First-principles data

When orthorhombic Cu3VSe2S2 (Cmm2) (calculated at 600 K) is calculated with r2SCAN, the size of cubic forces relative to harmonic forces in per cent for classical thermal motion is 28, the four-phonon percentage of the total scattering rate of heat-carrying phonons is 22 and the percentage contribution of tunneling to thermal conductivity is 2. When BaNb4O6 (P4/mmm) (at 300 K) is calculated with r2SCAN, the size of cubic forces relative to harmonic forces in per cent for classical thermal motion is 14, the four-phonon percentage of the total scattering rate of heat-carrying phonons is 8 and the percentage contribution of tunneling to thermal conductivity is 2. We ran r2SCAN+U on Co3O4 (Fd-3m) (at 600 K) and found that its size of cubic forces relative to harmonic forces in per cent for classical thermal motion is 19, its four-phonon percentage of the total scattering rate of heat-carrying phonons is 6 and its percentage contribution of tunneling to thermal conductivity is 3. When orthorhombic Dy2S3 (Pnma) (calculated at 600 K) is calculated with r2SCAN, the size of cubic forces relative to harmonic forces in per cent for classical thermal motion is 22, the four-phonon percentage of the total scattering rate of heat-carrying phonons is 12 and the percentage contribution of tunneling to thermal conductivity is 21. When K2B2Se7 (C2/c) (at 600 K) is calculated with r2SCAN+rVV10, the size of cubic forces relative to harmonic forces in per cent for classical thermal motion is 25, the four-phonon percentage of the total scattering rate of heat-carrying phonons is 18 and the percentage contribution of tunneling to thermal conductivity is 36. When orthorhombic BaIn2Se2S2 (Cccm) (calculated at 300 K) is calculated with r2SCAN+rVV10, the size of cubic forces relative to harmonic forces in per cent for classical thermal motion is 20, the four-phonon percentage of the total scattering rate of heat-carrying phonons is 9 and the percentage contribution of tunneling to thermal conductivity is 4. We ran r2SCAN on cubic Cr4SnS8 (F-43m) (calculated at 600 K) and found that its size of cubic forces relative to harmonic forces in per cent for classical thermal motion is 24, its four-phonon percentage of the total scattering rate of heat-carrying phonons is 9 and its percentage contribution of tunneling to thermal conductivity is 3. We ran r2SCAN+U on layered Li2MnO3 (calculated at 600 K) and found that its size of cubic forces relative to harmonic forces in per cent for classical thermal motion is 22, its four-phonon percentage of the total scattering rate of heat-carrying phonons is 19 and its percentage contribution of tunneling to thermal conductivity is 18. We ran r2SCAN+rVV10 on monoclinic ThSe3 (P21/m) (calculated at 300 K) and found that its size of cubic forces relative to harmonic forces in per cent for classical thermal motion is 19, its four-phonon percentage of the total scattering rate of heat-carrying phonons is 20 and its percentage contribution of tunneling to thermal conductivity is 2. We ran r2SCAN+rVV10 on Ge3AsP2 (C2/m) (at 600 K) and found that its size of cubic forces relative to harmonic forces in per cent for classical thermal motion is 21, its four-phonon percentage of the total scattering rate of heat-carrying phonons is 12 and its percentage contribution of tunneling to thermal conductivity is 1. We ran r2SCAN+rVV10 on orthorhombic ErSeI (Pmmn) (calculated at 600 K) and found that its size of cubic forces relative to harmonic forces in per cent for classical thermal motion is 27, its four-phonon percentage of the total scattering rate of heat-carrying phonons is 26 and its percentage contribution of tunneling to thermal conductivity is 6. We ran r2SCAN on ZnS (P63mc) (at 300 K) and found that its size of cubic forces relative to harmonic forces in per cent for classical thermal motion is 20, its four-phonon percentage of the total scattering rate of heat-carrying phonons is 18 and its percentage contribution of tunneling to thermal conductivity is 2. When orthorhombic Mg14CdZnO16 (Pmmm) (calculated at 600 K) is calculated with r2SCAN, the size of cubic forces relative to harmonic forces in per cent for classical thermal motion is 19 and the four-phonon percentage of the total scattering rate of heat-carrying phonons is 10. We ran r2SCAN on orthorhombic Sr2YCu2AlO7 (Ima2) (calculated at 600 K) and found that its size of cubic forces relative to harmonic forces in per cent for classical thermal motion is 24, its four-phonon percentage of the total scattering rate of heat-carrying phonons is 17 and its percentage contribution of tunneling to thermal conductivity is 42. When tetragonal BaSe3 (P-421m) (calculated at 300 K) is calculated with r2SCAN+rVV10, the size of cubic forces relative to harmonic forces in per cent for classical thermal motion is 22, the four-phonon percentage of the total scattering rate of heat-carrying phonons is 7 and the percentage contribution of tunneling to thermal conductivity is 7. When orthorhombic Ba4Hf3TiO12 (Amm2) (calculated at 600 K) is calculated with r2SCAN, the size of cubic forces relative to harmonic forces in per cent for classical thermal motion is 20 and the four-phonon percentage of the total scattering rate of heat-carrying phonons is 17. We ran r2SCAN on monoclinic Lu2Hf2O7 (C2/m) (calculated at 300 K) and found that its size of cubic forces relative to harmonic forces in per cent for classical thermal motion is 15, its four-phonon percentage of the total scattering rate of heat-carrying phonons is 16 and its percentage contribution of tunneling to thermal conductivity is 8. We ran r2SCAN+U on alpha-VO(TeO3) (calculated at 300 K) and found that its size of cubic forces relative to harmonic forces in per cent for classical thermal motion is 14, its four-phonon percentage of the total scattering rate of heat-carrying phonons is 4 and its percentage contribution of tunneling to thermal conductivity is 5. We ran r2SCAN on Ba3Al(BO3)3 (R-3) (at 600 K) and found that its size of cubic forces relative to harmonic forces in per cent for classical thermal motion is 19, its four-phonon percentage of the total scattering rate of heat-carrying phonons is 9 and its percentage contribution of tunneling to thermal conductivity is 26. When post-perovskite MgGeO3 (Cmcm) (at 300 K) is calculated with r2SCAN, the size of cubic forces relative to harmonic forces in per cent for classical thermal motion is 12, the four-phonon percentage of the total scattering rate of heat-carrying phonons is 23 and the percentage contribution of tunneling to thermal conductivity is 12. We ran r2SCAN on tetragonal Zr2FePdSb2 (I-42d) (calculated at 300 K) and found that its size of cubic forces relative to harmonic forces in per cent for classical thermal motion is 13, its four-phonon percentage of the total scattering rate of heat-carrying phonons is 3 and its percentage contribution of tunneling to thermal conductivity is 3. When rhombohedral InAlAs2 (R3m) (calculated at 300 K) is calculated with r2SCAN+rVV10, the size of cubic forces relative to harmonic forces in per cent for classical thermal motion is 17, the four-phonon percentage of the total scattering rate of heat-carrying phonons is 13 and the percentage contribution of tunneling to thermal conductivity is 0.00. We ran r2SCAN+rVV10 on monoclinic SrYAgSe3 (P21/m) (calculated at 600 K) and found that its size of cubic forces relative to harmonic forces in per cent for classical thermal motion is 29, its four-phonon percentage of the total scattering rate of heat-carrying phonons is 16 and its percentage contribution of tunneling to thermal conductivity is 28. We ran r2SCAN on Ca6GeO8 (Fm-3m) (at 300 K) and found that its size of cubic forces relative to harmonic forces in per cent for classical thermal motion is 15, its four-phonon percentage of the total scattering rate of heat-carrying phonons is 4 and its percentage contribution of tunneling to thermal conductivity is 6.